Calculated properties

Crystal, Space group, System, Theory, Remark, Result
AlCuBr4, P-42c, "Zn at the Al position, 1 in 4", BEEF-vdW, doubtful, net spin moment of the cell 0.999 μB
Mg6VZnO8, P4/mmm, -, DFT (PBEsol), -, density of states within about 0.4 eV of the Fermi level 0.097 states/eV per atom; spin polarisation near the Fermi level 89.39 %; largest spin moment on one atom 2.265 μB
Ca2BaP2, P-3m1, "(10-11) surface, 7.2 Å film", DFT (PBEsol), -, ionization energy 3.38 eV
Sn16Au2PdAg, P2, -, rMS-RPBEl, -, density of states within about 0.4 eV of the Fermi level 0.411 states/eV per atom
Ba3PdPt2Mn3Ga3, Cm, -, DFT (PBEsol), -, density of states within about 0.4 eV of the Fermi level 0.684 states/eV per atom; spin polarisation near the Fermi level -28.82 %; largest spin moment on one atom 3.362 μB; energy of mixing from BaPdMnGa and BaPtMnGa in the R3m structure -0.549 meV/atom
HfTe, P-6m2, "(11-20) surface, 5.5 Å film", r2SCAN meta-GGA, -, surface energy 0.91 J/m2
AlW4Ta5, P4/mmm, "(101) surface, 9.6 Å film", HSE06 hybrid DFT, -, density of states within about 0.2 eV of the Fermi level 0.519 states/eV per atom
MgIrGe, P4/nmm, "(100) surface, 12.2 Å film", TM, "doubtful: the k-mesh, or the interpolation on it, may be too coarse", work function 4.27 eV
Co2FeCr, I-4m2, "(100) surface, 6.9 Å film", DFT (PBEsol), doubtful, net magnetic moment 0.56 μB/atom
Ni5CuAl4, P4/mmm, "(101) surface, 11.3 Å film", DFT (PBEsol), -, work function 4.34 eV
AlNiTi2, I4/mmm, "neutral Ni-site vacancy, 32-atom cell", HISS, -, density of states within about 0.4 eV of the Fermi level 0.634 states/eV per atom
SrPd2ZnGa, I-4m2, "neutral Ga interstitial, 25-atom cell, from the pure elements", DFT (PBEsol), -, formation energy 0.66 eV
InMg2N, R-3m, "(11-20) surface, 9.6 Å film", PET-OMat-S (machine-learned potential), -, surface energy 1.07 J/m2
InB4N4P, R3m, -, TASK, -, density of states within about 0.4 eV of the Fermi level 0.113 states/eV per atom
V2TaC2, R-3m, "Zr at the vanadium position, 1 in 14", r2SCAN meta-GGA, -, lattice constant a 3.039 Å; lattice constant c 21.23 Å; mean distance from the doped site to its 3 nearest neighbours 2.198 Å; change in volume per atom 2.246 %
ζ-Sn3Cu10, P6_3/m, "Pb at the Sn position, 1 in 6", r2SCAN meta-GGA, -, lattice constant a 7.307 Å; lattice constant c 7.902 Å; mean distance from the doped site to its 13 nearest neighbours 2.827 Å; change in volume per atom 1.127 %